Calculated properties

PbZnS2 (P-6m2), at 1 GPa / PBE0@PBE / theoretical smallest direct gap: 2.392 eV
CdZnSSe (P3m1), -1.6% uniaxial strain along [0001] / PET-OMat-S (machine-learned potential) / lowest optical phonon at the zone centre (negative if imaginary): 46.28 cm⁻¹